Calculated properties

Formula & Space group & Case & Method & Remark & Result \\
\hline
TaNbCu2Al2 & Amm2 & neutral Cu-on-Al antisite (next to 2 Al, 4 Cu, 3 Nb and 3 Ta), 36-atom cell & r2SCAN+D3(BJ)+SOC & - & density of states within about 0.4 eV of the Fermi energy 0.690 states/eV per atom \\
La2CuZn4Al3 & P-4m2 & neutral Cu-on-Al antisite (5-fold site), 30-atom cell, from the pure elements & vdW-DF2 & doubtful: it includes the strain energy of another functional's geometry & energy of formation 0.30 eV \\
Ba$_4$Ca$_5$ & I4/mmm, tetragonal & substitutional La impurity at the Ba site ($\mathrm{La_{Ba}}$), 1/12 substitution & HSE12 & - & density of states within about 0.4 eV of the Fermi energy 1.114 states/eV per atom \\
Bi$_6$MoO$_{12}$ & R$\bar{3}$, rhombohedral & substitutional Ge impurity at the Bi site ($\mathrm{Ge_{Bi}}$), 1/18 substitution & r2SCAN+D3(BJ) & doubtful: it includes the strain energy of another functional's geometry & energy of substitution 0.02 eV \\
Ba3Au4Cu2 & C2/m & (001) surface, 8.7 Å film & SOGGA & - & calculated E$_{gap}$ 0.00 eV \\
CrB-type YSi (001) & - & 22.8 Å thick & r2SCAN+D3(BJ)-ATM & - & surface formation energy 1.39 J m⁻² \\
Rh$_4$InSe$_8$ & I$\bar{4}$m2, tetragonal & substitutional Te impurity at the Se site ($\mathrm{Te_{Se}}$) (4-fold site), 1/16 substitution & HISS & - & density of states within about 0.4 eV of the Fermi energy 0.304 states/eV per atom \\
CoPt$_2$Ni$_4$ (11$\bar{2}$0) & R3m, rhombohedral & 6.5 Å thick & r2SCAN+rVV10 & - & magnetization M 0.90 μB/atom \\
Ga$_2$Se$_3$ & C2/m, monoclinic & atomically thin sheet, 2L & TASK & - & electron affinity χ 3.29 eV \\
wolframite-type MgMoO4 & P2/c & Zr substituting for Mg, 1 in 4 & DFT (r2SCAN) & doubtful & largest local magnetic moment (spin contribution) 0.513 μ_B \\
LaYLu$_4$N$_6$ & C2, monoclinic & - & DFT (r2SCAN) & - & direction-averaged hole mass m$_h$ (harmonic mean) 0.388 m0 \\
IrNi$_5$Zn$_6$ (010) & Cmmm, orthorhombic & 12.2 Å thick & DFT (LDA) & - & workfunction 4.47 eV \\
HfNb$_2$Te$_6$ & C2/m, monoclinic & - & r2SCAN+rVV10 & - & volume 27.7 Å³/atom \\
Sc$_4$FeCo$_3$ (100) & I4/mmm, tetragonal & 10.8 Å thick & DFT-PBEsol & - & density of states within about 0.2 eV of the Fermi energy 1.045 states/eV per atom; degree of spin polarisation around E$_F$ -24.96 %; largest local magnetic moment (spin contribution) 2.074 μ_B \\
FeRh$_2$Al$_3$ & P4/mmm, tetragonal & - & DFT-PBEsol & - & wavenumber of the lowest-lying optical phonon at the Brillouin zone centre (negative if imaginary) 126.4 cm^-1 \\
YAg$_2$Al & Fm$\bar{3}$m, cubic & substitutional Au impurity at the Ag site ($\mathrm{Au_{Ag}}$), 1/32 substitution & hybrid DFT (HSE06) & doubtful: the k-mesh, or the interpolation on it, may be too coarse & density of states within about 0.4 eV of the Fermi energy 0.402 states/eV per atom \\
BiTeO$_3$I & P2$_1$/c, monoclinic & neutral Te-on-I antisite defect ($\mathrm{Te_{I}}$), 24-atom supercell & rMS-RPBEl & - & net magnetic moment of the simulation cell (spin only) 0.999 μ_B; largest local magnetic moment (spin contribution) 0.446 μ_B \\
AlB2 & P6/mmm & (10-11) surface, 18.3 Å film & DFT (r2SCAN) & - & density of states within about 0.2 eV of the Fermi energy 0.090 states/eV per atom \\
Nb & P6$_3$/mmc, hexagonal & substitutional Ta impurity ($\mathrm{Ta_{Nb}}$) (16-fold site), 1/36 substitution & HISS & - & density of states within about 0.4 eV of the Fermi energy 0.546 states/eV per atom \\
Y$_2$IrAl$_3$ & P6$_3$/mmc, hexagonal & - & DFT (r2SCAN) & - & unit-cell edge length a 5.514 Å; lattice constant c 8.690 Å \\
Li$_5$CuO$_4$ & P$\bar{1}$, triclinic & - & SevenNet-0 (machine-learned potential) & - & volume 9.3 Å³/atom \\
CeRuAsO & P4/nmm, tetragonal & - & hybrid DFT (HSE06) & - & density of states within about 0.2 eV of the Fermi energy 0.182 states/eV per atom; degree of spin polarisation around E$_F$ 11.45 %; largest local magnetic moment (spin contribution) 0.857 μ_B \\
Pt5Ni & P-62m & (10-10) surface, 12.2 Å film & DFT-PBEsol & - & density of states within about 0.2 eV of the Fermi energy 1.868 states/eV per atom; degree of spin polarisation around E$_F$ -12.62 %; largest local magnetic moment (spin contribution) 0.672 μ_B \\
V$_{11}$Pt & Immm, orthorhombic & - & PET-OMAD-S (machine-learned potential) & - & bulk modulus B$_0$ 185 GPa \\